RuRh₃ [Pmmm] by optB86b-vdW => volume 14 Å³ per atom